Computed values

single Rh adatom at an A-type step on Rh(111) with Ni in every other edge site / transition-state theory on PBEsol (remark: the same calculation in r2SCAN+rVV10 missed its lab check on barriers; the added element's arrangement is assumed) / terrace diffusion hop rate per path at 25 °C: 2e+09 s⁻¹ / terrace diffusion hop rate per path at 100 °C: 8.2e+09 s⁻¹ / terrace diffusion hop rate per path at 250 °C: 4.2e+10 s⁻¹ / terrace diffusion hop rate per path at 400 °C: 1e+11 s⁻¹
Au monomer at a close-packed step on Cu(100) / transition-state theory on r²SCAN+rVV10 (remark: this method missed its lab check on barriers) / terrace diffusion hop rate per path at 25 °C: 120 s⁻¹ / terrace diffusion hop rate per path at 100 °C: 14000 s⁻¹ / terrace diffusion hop rate per path at 250 °C: 3.1e+06 s⁻¹ / terrace diffusion hop rate per path at 400 °C: 6.1e+07 s⁻¹
a single Ir adatom at an A step (with a square microfacet), with In in every second site of its edge, of Ir(111) / transition-state theory on PBEsol with r²SCAN+rVV10's prefactor (remark: the same calculation in r2SCAN+rVV10 missed its lab check on barriers; the adatom is metastable, as it's lower once it enters or rearranges the surface; the added element's arrangement is assumed) / terrace diffusion hop rate per path at 25 °C: 28000 s⁻¹ / terrace diffusion hop rate per path at 100 °C: 1.1e+06 s⁻¹ / terrace diffusion hop rate per path at 250 °C: 7.4e+07 s⁻¹ / terrace diffusion hop rate per path at 400 °C: 7.5e+08 s⁻¹
Ir monomer at a close-packed step on Mo(110) / transition-state theory on PBEsol with r²SCAN+rVV10's prefactor (remark: the same calculation in r2SCAN+rVV10 missed its lab check on barriers) / terrace diffusion hop rate per path at 25 °C: 0.0032 s⁻¹ / terrace diffusion hop rate per path at 100 °C: 2.7 s⁻¹ / terrace diffusion hop rate per path at 250 °C: 5900 s⁻¹ / terrace diffusion hop rate per path at 400 °C: 420000 s⁻¹
a single Cu adatom at an A step (with a square microfacet) of Al(111) / transition-state theory on RPBE with r²SCAN+rVV10's prefactor (remark: the same calculation in r2SCAN+rVV10 missed its lab check on barriers; only a scale, as the barrier is under 3 kT) / terrace diffusion hop rate per path at 25 °C: 3.3e+11 s⁻¹ / terrace diffusion hop rate per path at 100 °C: 5e+11 s⁻¹ / terrace diffusion hop rate per path at 250 °C: 7.9e+11 s⁻¹ / terrace diffusion hop rate per path at 400 °C: 1e+12 s⁻¹